LDA gives wurtzite Al0.67Sc0.33N with Ca on 2.08% of the cation sites and Ti on 2.08% of the cation sites (stress-free, one quasi-random Al30Sc16TiCaN48 cell, single domain) (remark: the same calculation in r2SCAN+rVV10 missed its lab check) a piezoelectric constant d33 of 39.5 pm/V, a piezoelectric constant d31 of -13.8 pm/V, a piezoelectric constant d15 of -2.6 pm/V and a piezoelectric constant d33,f of a clamped film (along c) of 17.16 pm/V.